DFT results

crystal  system  functional  remark  ¹⁷O quadrupolar coupling constant C_Q [MHz]
glassy InGaZnO₄  O atom (bonded to 3 In and 1 Zn; 3.56 Å from the defect) at interstitial H (charge -1; as a hydroxyl; nearest metals Ga at 2.6 Å, Zn at 2.6 Å, Zn at 2.7 Å, In at 3.0 Å and Ga at 3.2 Å)  HSE06 on r2SCAN geometries  such values missed their lab check; a learned potential made the glass; it may ionize in a larger cell; metals trap two of the electrons, and in HSE06 such forms are almost never as stable as charge +1; includes a lasting rearrangement of the glass  -2.31